With r2SCAN, we obtain for the (211) surface of lanthanum trialuminide (LaAl<sub>3</sub>) in Pm-3m a work function φ of 3.51 eV. With r2SCAN, we obtain for the (22-1) surface of Mg2Ag5Ga3 in C2/c a work function φ of 4.17 eV. With r2SCAN+rVV10, we obtain for the (111) surface of MnRh4In3 in P4/mmm a work function φ of 4.35 eV. With r2SCAN, we obtain for the (20-21) surface of Co<sub>3</sub>Ga<sub>2</sub>Y in P6/mmm a work function φ of 4.24 eV. With r2SCAN, we obtain for the (110) surface of NiRuSc in Imma (NSP calculation) a work function φ of 3.81 eV. With r2SCAN, we obtain for the (331) surface of Hf2TcOs in Fm-3m a work function φ of 4.03 eV. With r2SCAN, we obtain for the (210) surface of Cr<sub>4</sub>Re in I4/m a work function φ of 4.56 eV. Calculations on the (001) surface of Sc5As4Te in Immm with LDA yield a work function φ of 3.86 eV. With LDA, we obtain for the (20-1) surface of GaHf6N3 in P21/m a work function φ of 4.34 eV. With RPBE, we obtain for the (011) surface of Pd<sub>5</sub>Sn in Cmme a work function φ of 4.67 eV. With r2SCAN, we obtain for the (110) surface of CuMg<sub>3</sub>Sc<sub>4</sub> in P4/mmm a work function φ of 3.46 eV. With r2SCAN, we obtain for the (221) surface of BTa<sub>4</sub>Zn in P4/nbm a work function φ of 4.21 eV. Calculations on the (110) surface of Al<sub>4</sub>GdY in F-43m with r2SCAN yield a work function φ of 3.98 eV. With r2SCAN+rVV10, we obtain for the (10-10) surface of Pb<sub>3</sub>Sc<sub>5</sub> in P6<sub>3</sub>/mcm a work function φ of 4.46 eV. Calculations on the (102) surface of MoPa<sub>2</sub> in I4/mmm with r2SCAN yield a work function φ of 3.44 eV. Calculations on the (112) surface of NbNiP in Pnma (no spin) with r2SCAN yield a work function φ of 4.55 eV. With r2SCAN, we obtain for the (102) surface of Hf<sub>5</sub>Hg<sub>3</sub> in P4/mmm a work function φ of 3.67 eV. With r2SCAN, we obtain for the (102) surface of BGaTa<sub>4</sub> in P4/nbm a work function φ of 3.79 eV. With r2SCAN, we obtain for the (11-20) surface of OZr<sub>3</sub> in R-3c a work function φ of 3.63 eV. With r2SCAN+rVV10, we obtain for the (211) surface of IrMgNi in Imma a work function φ of 4.38 eV. Calculations on the (10-12) surface of InN<sub>2</sub>Zr<sub>3</sub> in P6<sub>3</sub>/mmc with PBEsol yield a work function φ of 3.30 eV. Calculations on the (110) surface of AsZr<sub>3</sub> in P4<sub>2</sub>/n with r2SCAN+rVV10 yield a work function φ of 3.22 eV. With r2SCAN, we obtain for the (001) surface of TiMoGe in Pnma a work function φ of 4.47 eV. With LDA, we obtain for the (0001) surface of IrMg<sub>2</sub>Si in P6<sub>3</sub>/mmc a work function φ of 2.80 eV.